formula & space group & method & result \\
\hline
Ag$_4$SiGeTe$_6$ & Cm & DFT-r2SCAN & density 5.799 g/cm³; mean distance to the nearest neighbour 2.625 Å; lattice constant a 7.777 Å; lattice constant b 13.16 Å; lattice constant c 7.778 Å; β of the conventional cell 111.0 ° \\
In$_7$As$_5$Sb$_2$ & I-4m2 & DFT-r2SCAN & density 5.554 g/cm³; mean distance to the nearest neighbour 2.685 Å; lattice constant a 4.424 Å; lattice constant c 43.44 Å; mean distance from the In site to its 4 nearest neighbours 2.703 Å \\
MgCu$_2$GeO$_4$ & I-4 & DFT-r2SCAN & density 5.064 g/cm³; mean distance to the nearest neighbour 1.874 Å; lattice constant a 4.597 Å; lattice constant c 8.937 Å; mean distance from the Cu site to its 4 nearest neighbours 2.099 Å \\
Cu$_2$Al & P4/nmm & DFT-r2SCAN & density 6.424 g/cm³; mean distance to the nearest neighbour 2.466 Å; lattice constant a 3.602 Å; lattice constant c 6.140 Å; mean distance from the Al site to its 9 nearest neighbours 2.588 Å \\